DFT results

* slab model of the orthorhombic Pca21 HfO₂ (010) surface (free-standing, 6 cation layers), top and bottom surfaces each with 3 adsorbed H₂O per 26 Å² cell, polar direction c: r2SCAN+rVV10 (remark: not checked against measurements; some molecules are loosely bound and turn easily; sensitive to the arrangement of H) mean Bader charge of H2O bound to no cations (at the face with the lower vacuum level) 0.00 e